DFT results

interstitial O near the interface of amorphous HfO2 on amorphous In2O3 (1.0 Å into the amorphous In2O3 from interface 1, bonded to 1 Hf + 2 In at charge +2, bonded to 2 Hf + 2 In at charge -2, Fermi level at the VBM of amorphous In2O3, against O2 molecules) was studied in HISS (remark: one site in one model; not converged with the cell's size; not checked against measurements), where its defect formation energy in charge state +1 equals -0.51 eV. Within r²SCAN, near-interface H interstitial in Si2N2O/Si(001) (1.0 Å into the Si from interface 1, bonded to 1 Si at charge +1, bonded to 1 Si at charge -1, Fermi level at the VBM of Si, against H2 molecules) (remark: one site in one model; includes a wider rearrangement of the stack; not checked against measurements) is found to have a defect formation energy in charge state +1 of -1.63 eV. Within HSE06 (relaxed in HSE06), the fluorine-on-oxygen substitutional defect in InGaZnO4 (amorphous, low density, 4.75 g/cm³) (mean over sites, Fermi level at the conduction band minimum, against ½F2 and ½O2) (remark: a learned potential made the glass; not checked against measurements; some of its traps are shallow in r2SCAN, and may ionise in a larger cell) is found to have a formation energy in charge state -1 of -0.12 eV. Within optB88-vdW//rev-vdW-DF2, NH2 on the (211) surface of rhodium precovered with 2.8 CH2CHCH2 species per nm² (1.07 nm² cell) (remark: the same calculation in rev-vdW-DF2 missed its lab check on clean surfaces) is found to have an E_form using NH3 gas and H2 gas as references of -0.54 eV and a change in adsorption energy relative to the clean surface (positive = weaker binding) of 0.46 eV.